Task: estimate the DFT (r2SCAN) result for TiCrAlC (P3m1) (at 6 GPa).
Answer: density of states within about 0.4 eV of the Fermi level 0.575 states/eV per atom

Q: What does optB88-vdW give for Fe2PtPd (I4/mmm)?
A: The density of states within about 0.4 eV of the Fermi level is 0.770 states/eV per atom, the spin polarisation near the Fermi level is -54.86 % and the largest spin moment on one atom is 2.935 μB.

Task: estimate the DFT (LDA) result for Pt₆CoNiSi₈ (Cm).
Answer: density of states within about 0.4 eV of the Fermi level 0.256 states/eV per atom

Q: What does PW91 give for Pb4Mn4PAs3 (Pmm2)?
A: The density of states within about 0.4 eV of the Fermi level is 0.677 states/eV per atom and the largest spin moment on one atom is 2.514 μB.

Q: What does DFT (PBE) give for Hf₃WGe₃Si₅ (P2)?
A: The density of states within about 0.4 eV of the Fermi level is 0.292 states/eV per atom.

Q: What does DFT (r2SCAN) give for Nb2CN (Pmm2)?
A: The density of states within about 0.4 eV of the Fermi level is 0.408 states/eV per atom.

Task: estimate the GFN1-xTB (tight binding) result for Nb2WMoSe8 (Pmm2) (+0.5% biaxial strain in the (010) plane).
Answer: density of states within about 0.4 eV of the Fermi level 0.608 states/eV per atom, energy relative to the unstrained cell 0.448 meV/atom and mean in-plane stress, positive in tension 0.605 GPa

Task: estimate the rVV10 result for In₅SbSe₂Te₇ (P3m1).
Answer: density of states within about 0.4 eV of the Fermi level 0.400 states/eV per atom